Crystal  Case  Theory  Remark  Result
Sb_Ge-doped rutile-type GeO<sub>2</sub> (P42/mnm) at 6.25% Ge-site occupancy (2.2×10^21 cm^-3)  periodic array of neutral dopants, at the undoped r2SCAN lattice, no spin-orbit coupling  HSE06 on r2SCAN geometries  this method missed its lab check  band-filling shift of the absorption edge for as many electrons in the rigid bands of the dopant-free host 1.897 eV; optical effective mass of the undoped host in the rigid-band approximation at the same electron concentration 0.531 m_e; bare plasma frequency ω<sub>p</sub> of the pristine host under rigid-band n-type doping to the same carrier density 2.41 eV
CdTe (F-43m) with Li on 1.56% of the Cd sites (2.3×10²⁰ cm⁻³)  periodic array of neutral dopants, at the undoped r2SCAN+rVV10 lattice, no spin-orbit coupling  TASK on r2SCAN geometries  the same calculation in HSE06 missed its lab check  ΔE<sub>BM</sub> (pristine host, rigid-band model, equal hole density) 0.161 eV; optical effective mass of the undoped host at the same hole concentration in the rigid-band approximation 0.604 m_e; rigid-band unscreened plasma energy of the pristine host at equal hole density 0.718 eV
rhenium-doped R3m InGaZnO<sub>4</sub> with a dopant concentration of 1.4×10²¹ cm⁻³ (11.1% of the zinc sites)  crystal with Ga and Zn in separate layers, periodic array of neutral dopants, at the undoped r2SCAN lattice, site symmetry 1, no spin-orbit coupling  r²SCAN  the same calculation in HSE06 missed its lab check; another form is close in energy, and other methods may prefer it  band-filling shift of the absorption edge for as many electrons in the rigid bands of the dopant-free host 1.350 eV; optical effective mass of the undoped host in the rigid-band approximation at the same electron concentration 0.467 m_e; bare plasma frequency ω<sub>p</sub> of the pristine host under rigid-band n-type doping to the same carrier density 2.01 eV
Ge:Mg (Fd-3m, [Mg] = 3.4×10²⁰ cm⁻³, 0.781% of Ge sites)  periodic array of neutral dopants, at the undoped r2SCAN lattice, no spin-orbit coupling, conduction band edge taken at L  r²SCAN  the same calculation in HSE06 missed its lab check  ΔE<sub>BM</sub> (pristine host, rigid-band model, equal hole density) 0.637 eV; optical effective mass of the undoped host at the same hole concentration in the rigid-band approximation 0.287 m_e; rigid-band unscreened plasma energy of the pristine host at equal hole density 1.81 eV
InSb:C (F-43m, N_C = 2.3×10²⁰ cm⁻³, 1.56% of Sb sites)  periodic array of neutral dopants, at the undoped r2SCAN+rVV10 lattice, no spin-orbit coupling  r²SCAN  the same calculation in HSE06 missed its lab check  ΔE<sub>BM</sub> (pristine host, rigid-band model, equal hole density) 0.257 eV; optical effective mass of the undoped host at the same hole concentration in the rigid-band approximation 0.364 m_e; rigid-band unscreened plasma energy of the pristine host at equal hole density 0.924 eV
Ge:Be (Fd-3m, [Be] = 3.4×10²⁰ cm⁻³, 0.781% of Ge sites)  periodic array of neutral dopants, at the undoped r2SCAN lattice, no spin-orbit coupling, conduction band edge taken at L  TASK on r2SCAN geometries  the same calculation in HSE06 missed its lab check  absorption-edge blueshift for the pristine host with as many holes and a uniform compensating background 0.668 eV; m*<sub>h</sub>,opt of the undoped host at matched carrier density with jellium compensation 0.268 m_e; unscreened plasma energy of the pristine host with as many holes and a uniform compensating background charge 1.87 eV
InP (F-43m) with Ca on 1.56% of the In sites (3.1×10²⁰ cm⁻³)  periodic array of neutral dopants, at the undoped r2SCAN+rVV10 lattice, no spin-orbit coupling  r²SCAN  the same calculation in HSE06 missed its lab check  ΔE<sub>BM</sub> (pristine host, rigid-band model, equal hole density) 0.214 eV; optical effective mass of the undoped host at the same hole concentration in the rigid-band approximation 0.496 m_e; rigid-band unscreened plasma energy of the pristine host at equal hole density 0.923 eV
InN (P63mc) with Ge on 1.39% of the In sites (4.5×10²⁰ cm⁻³)  periodic array of neutral dopants, at the undoped r2SCAN lattice, no spin-orbit coupling  LAK on r2SCAN geometries  the same calculation in HSE06 missed its lab check  band-filling shift of the absorption edge for as many electrons in the rigid bands of the dopant-free host 1.280 eV; optical effective mass of the undoped host in the rigid-band approximation at the same electron concentration 0.325 m_e; bare plasma frequency ω<sub>p</sub> of the pristine host under rigid-band n-type doping to the same carrier density 1.37 eV
CdTe:Cl (F-43m, N_Cl = 9.0×10²⁰ cm⁻³, 6.25% of Te sites)  periodic array of neutral dopants, at the undoped r2SCAN+rVV10 lattice, no spin-orbit coupling  r²SCAN  the same calculation in HSE06 missed its lab check; the sampled k-points may miss some valleys  optical gap widening in a charged cell of the undoped host with as many extra electrons and a uniform positive background 1.258 eV; optical effective mass of the undoped host with the same number of electrons added in a jellium background 0.367 m_e; unscreened ω<sub>p</sub> of the jellium-compensated pristine host at equal electron concentration 1.84 eV
substitutionally Ti-doped Zn<sub>2</sub>SnO<sub>4</sub> (P<sub>4122</sub>) (6.25% of Zn sites, 1.5×10²¹ cm⁻³)  periodic array of neutral dopants, site beside 6 O, at the undoped r2SCAN lattice, site symmetry 2, no spin-orbit coupling  HSE06 on r2SCAN geometries  this method missed its lab check  band-filling shift of the absorption edge for as many electrons in the rigid bands of the dopant-free host 1.384 eV; optical effective mass of the undoped host in the rigid-band approximation at the same electron concentration 0.454 m_e; bare plasma frequency ω<sub>p</sub> of the pristine host under rigid-band n-type doping to the same carrier density 2.17 eV
P42/mnm phase of SnO<sub>2</sub> in which phosphorus substitutes for 2.08% of the tin atoms (5.7×10²⁰ dopants per cm³)  periodic array of neutral dopants, at the undoped r2SCAN lattice, no spin-orbit coupling  LAK on r2SCAN geometries  the same calculation in HSE06 missed its lab check  band-filling shift of the absorption edge for as many electrons in the rigid bands of the dopant-free host 0.990 eV; optical effective mass of the undoped host in the rigid-band approximation at the same electron concentration 0.350 m_e; bare plasma frequency ω<sub>p</sub> of the pristine host under rigid-band n-type doping to the same carrier density 1.50 eV
InSb:C (F-43m, N_C = 9.0×10²⁰ cm⁻³, 6.25% of Sb sites)  periodic array of neutral dopants, at the undoped r2SCAN+rVV10 lattice, no spin-orbit coupling  TASK on r2SCAN geometries  the same calculation in HSE06 missed its lab check  ΔE<sub>BM</sub> (pristine host, rigid-band model, equal hole density) 0.624 eV; optical effective mass of the undoped host at the same hole concentration in the rigid-band approximation 0.387 m_e; rigid-band unscreened plasma energy of the pristine host at equal hole density 1.79 eV
Cl-doped GaN (P63mc, 2.78% of N sites substituted, 1.2×10²¹ cm⁻³)  periodic array of neutral dopants, at the undoped r2SCAN lattice, no spin-orbit coupling  r²SCAN  the same calculation in HSE06 missed its lab check  band-filling shift of the absorption edge for as many electrons in the rigid bands of the dopant-free host 2.098 eV; optical effective mass of the undoped host in the rigid-band approximation at the same electron concentration 0.606 m_e; bare plasma frequency ω<sub>p</sub> of the pristine host under rigid-band n-type doping to the same carrier density 2.36 eV
GaN (P63mc) with Ti on 2.78% of the Ga sites (1.2×10²¹ cm⁻³)  periodic array of neutral dopants, at the undoped r2SCAN lattice, site symmetry m, no spin-orbit coupling  TASK on r2SCAN geometries  the same calculation in HSE06 missed its lab check; another form is close in energy, and other methods may prefer it; dopant states pin the Fermi level, so the carrier count is an estimate  band-filling shift of the absorption edge for as many electrons in the rigid bands of the dopant-free host 0.316 eV; optical effective mass of the undoped host in the rigid-band approximation at the same electron concentration 0.246 m_e; bare plasma frequency ω<sub>p</sub> of the pristine host under rigid-band n-type doping to the same carrier density 0.641 eV
CdTe:Br (F-43m, N_Br = 9.0×10²⁰ cm⁻³, 6.25% of Te sites)  periodic array of neutral dopants, at the undoped r2SCAN+rVV10 lattice, no spin-orbit coupling  TASK on r2SCAN geometries  the same calculation in HSE06 missed its lab check  band-filling shift of the absorption edge for as many electrons in the rigid bands of the dopant-free host 1.147 eV; optical effective mass of the undoped host in the rigid-band approximation at the same electron concentration 0.421 m_e; bare plasma frequency ω<sub>p</sub> of the pristine host under rigid-band n-type doping to the same carrier density 1.72 eV
InSb:Mg (F-43m, N_Mg = 4.5×10²⁰ cm⁻³, 3.12% of In sites)  periodic array of neutral dopants, at the undoped r2SCAN+rVV10 lattice, no spin-orbit coupling  r²SCAN  the same calculation in HSE06 missed its lab check  shift of the absorption edge to higher energy 0.461 eV; hole optical mass 0.386 m_e; ω<sub>p</sub> (unscreened) 1.27 eV
Zn-doped GaAlAs<sub>2</sub> (P-4m2, 1.4×10²¹ cm⁻³, 12.5% of Ga sites substituted)  ordered alloy, periodic array of neutral dopants, at the undoped r2SCAN lattice, no spin-orbit coupling  LAK on r2SCAN geometries  the same calculation in HSE06 missed its lab check  shift of the absorption edge to higher energy 0.327 eV; hole optical mass 0.533 m_e; ω<sub>p</sub> (unscreened) 1.88 eV
γ-InSe (R3m) with 3.12 % of the In atoms substituted by Zn, i.e. 5.3×10²⁰ Zn per cm³  bulk layered crystal, periodic array of neutral dopants, site beside 3 Se and 1 In (in its layer's lower half, along z), at the undoped r2SCAN+rVV10 lattice, site symmetry 3m, no spin-orbit coupling  r2SCAN on r2SCAN+rVV10 geometries  the same calculation in HSE06 missed its lab check; another form is close in energy, and other methods may prefer it  shift of the absorption edge to higher energy 0.542 eV; hole optical mass 0.561 m_e; ω<sub>p</sub> (unscreened) 1.14 eV
ZnTe (F-43m) with Na on 3.12% of the Zn sites (5.6×10²⁰ cm⁻³)  periodic array of neutral dopants, at the undoped r2SCAN+rVV10 lattice, no spin-orbit coupling  LAK on r2SCAN geometries  the same calculation in HSE06 missed its lab check  shift of the absorption edge to higher energy 0.254 eV; hole optical mass 0.574 m_e; ω<sub>p</sub> (unscreened) 1.16 eV
GaAs:Ca (F-43m, N_Ca = 6.9×10²⁰ cm⁻³, 3.12% of Ga sites)  periodic array of neutral dopants, at the undoped r2SCAN lattice, no spin-orbit coupling  LAK on r2SCAN geometries  the same calculation in HSE06 missed its lab check  shift of the absorption edge to higher energy 0.313 eV